crystal	symmetry	method	formation energy per atom [eV per atom]
SrAg11Zn	C2/m	DFT (r2SCAN)	-0.1
Ca2Au15Sn2	R-3m	DFT (r2SCAN)	-0.3
Sr2Pt4Zn3Si	P-4m2	DFT (r2SCAN)	-0.8
C6H8Be2F6N4	C2/c	r2SCAN+rVV10	-1.1
BaInAmO4	P2_1/c	DFT (r2SCAN)	-2.6
Mg4NiGa	C2/c	DFT (r2SCAN)	-0.1
manganese(II) chromate	P2_1/c	r2SCAN+U	-1.9
Mg2ZrZn4	Immm	DFT (r2SCAN)	-0.2
Fr3Cu3Ta2S8	C2	r2SCAN+rVV10	-1.1
Ba4InIrO8	Cmmm	DFT (r2SCAN)	-2.3
CeRhGe	Pnma	DFT (r2SCAN)	-1.0
K3SmF6	P2_1/c	DFT (r2SCAN)	-3.5
Pu2PoO6	P-3m1	DFT (r2SCAN)	-2.7
K2PbNpCl8	P2/m	r2SCAN+U	-1.9
Ru3CuGa4	Pmmm	DFT (r2SCAN)	-0.3
Cs2SrPaSe4	P2/m	r2SCAN+rVV10	-1.8